beta-Si3N4 in P6_3/m, #176, vacancy–O complex (Vac_N–O_N), charge -1, spin 1/2, on the N site with 3 Si at a mean 1.73 Å and the N site with 3 Si at a mean 1.74 Å, about Cs symmetry, nucleus: Si with 4 N at 1.72 to 1.75 Å, 3.14 Å from the atom with the most spin, mean of 2 alike by r²SCAN on HSE06 geometries (remark: the isotropic part lacks core polarization) → A_iso(²⁹Si) -13.3 MHz, axial component b of the ²⁹Si hyperfine tensor (A∥ = a + 2b) -0.99 MHz
4H-SiC in P6_3mc, #186, vacancy–Si complex (Vac_C–Si_C), 4H polytype, charge -1, spin 1/2, on the quasi-cubic site of C and the quasi-cubic site of C, about C1 symmetry, nucleus: Si with 3 C at 1.90 to 1.97 Å, with the most spin by PBEsol on HSE06 geometries (remark: the isotropic part lacks core polarization) → A_iso(²⁹Si) -329 MHz, axial component b of the ²⁹Si hyperfine tensor (A∥ = a + 2b) -26.1 MHz
sinoite (Si2N2O), H–N complex (H_i–N_O), charge +1, spin 1/2, about Cs symmetry, nucleus: Si with 4 N at 1.70 to 1.78 Å, 1.78 Å from the atom with the most spin, mean of 2 alike by HSE06 hybrid DFT (remark: the isotropic part lacks core polarization) → A_iso(²⁹Si) 27.8 MHz, axial component b of the ²⁹Si hyperfine tensor (A∥ = a + 2b) -0.47 MHz
zinc-blende SiGe, vacancy–P complex (Vac_Si–P_Ge), an ordered alloy, charge 0, spin 1/2, about Cs symmetry, nucleus: Si with 4 Ge at 2.40 Å, 6.08 Å from the atom with the most spin by r²SCAN on HSE06 geometries (remark: the isotropic part lacks core polarization) → A_iso(²⁹Si) -13.7 MHz, axial component b of the ²⁹Si hyperfine tensor (A∥ = a + 2b) -2.10 MHz
diamond cubic Si in Fd-3m, Ag on Si's site, charge 0, spin 1/2, about Cs symmetry, nucleus: Si with 4 Si at 2.34 to 2.36 Å, 6.73 Å from the atom with the most spin, mean of 3 alike by DD-PBE0 on HSE06 geometries (remark: not the lowest state that a search found; not HSE06's ground state; may be spin-contaminated; sensitive to the k-mesh; rough, as it's sensitive to the k-mesh; the isotropic part lacks core polarization) → A_iso(²⁹Si) 16.2 MHz, axial component b of the ²⁹Si hyperfine tensor (A∥ = a + 2b) 3.62 MHz
α-quartz SiO2, C–C complex (C_O–C_O), charge -1, spin 1/2, about C1 symmetry, nucleus: Si with 3 O at 1.62 to 1.64 Å and 1 C at 1.80 Å, 1.8 Å from the atom with the most spin by DD-PBE0 on HSE06 geometries (remark: the isotropic part lacks core polarization) → A_iso(²⁹Si) 18.9 MHz, axial component b of the ²⁹Si hyperfine tensor (A∥ = a + 2b) -2.31 MHz